Formula, Space group, Case, Method, Total spin population on the As atoms [electrons], Total spin population on the Ga atoms [electrons], Total spin population on the Ti atoms [electrons]
zinc blende gallium arsenide, F-43m, "Ti substituting for Ga (Ti_Ga), charge state -1, S = 1, approximately Td symmetry", PBEsol on HSE06 geometries, 0.26, 0.26, 1.48